* WMnIr6 [P4/mmm], (201) surface, ending in WMnIr6 over WMnIr6: DFT (r2SCAN) tensile surface stress averaged over directions 3.3 N/m
* (110) Zn$_{2}$P$_{2}$S$_{6}$ surface [C2/m, no. 12], outermost layer S, subsurface Zn, S, S and P: r2SCAN+rVV10 tensile surface stress averaged over directions 0.2 N/m
* (010) VOF$_{3}$ surface [P2$_{1}$/c, no. 14], outermost layer O, subsurface F and F: r2SCAN+rVV10 tensile surface stress averaged over directions 0.1 N/m
* (001) CrB-type SrSi surface [Cmcm, no. 63], outermost layer a half-occupied layer of SrSi, subsurface SrSi: DFT (r2SCAN) tensile surface stress averaged over directions 0.9 N/m
* Ag6CrSiO8 [I41/amd, #141], (001) facet, terminated by half a layer of Ag over 4 O: DFT (r2SCAN) tensile surface stress averaged over directions -0.9 N/m
* (001) Y$_{2}$RuPt surface [P4/mmm, no. 123], outermost layer a half-occupied layer of Pt, subsurface Y: DFT (r2SCAN) tensile surface stress averaged over directions 0.9 N/m
* (0001) Sc$_{2}$AsSe surface [P6$_{3}$/mmc, no. 194], outermost layer a half-occupied layer of Se, subsurface Sc: DFT (r2SCAN) tensile surface stress averaged over directions -0.2 N/m
* (0001) rhombohedral YOF surface [R$\bar{3}$m, no. 166], outermost layer F, subsurface Y: DFT (r2SCAN) tensile surface stress averaged over directions 2.1 N/m
* (010) PrSn$_{2}$ surface [Cmmm, no. 65], outermost layer Sn, subsurface Pr: DFT (r2SCAN) tensile surface stress averaged over directions -0.9 N/m
* (20$\bar{1}$) Ba$_{2}$Bi$_{2}$O$_{2}$S$_{3}$ surface [C2/m, no. 12], outermost layer S, subsurface Bi: r2SCAN+rVV10 tensile surface stress averaged over directions -0.1 N/m
* (001) Ba$_{7}$Ge$_{6}$ surface [Pnma, no. 62], outermost layer 6 Ba, subsurface Ge, Ge and BaGe$_{2}$: DFT (r2SCAN) tensile surface stress averaged over directions 0.7 N/m
* (111) yellow TlI surface, outermost layer Tl, subsurface I: r2SCAN+rVV10 tensile surface stress averaged over directions 0.1 N/m